SnH6C2P2O6 [R-3] by r2SCAN+rVV10 → volume per atom 12.0 Å^3/atom
ordered Hg0.5Cd0.25Zn0.25S [I-42m] by DFT-r2SCAN → volume per atom 24.1 Å^3/atom